At the r2SCAN+rVV10 level, rhombohedral aluminum carbide shows a magnetization M of 0.00 μB per atom.
According to r2SCAN, HfSbTe (space group Immm, No. 71) has a magnetization M of 0.00 μB per atom.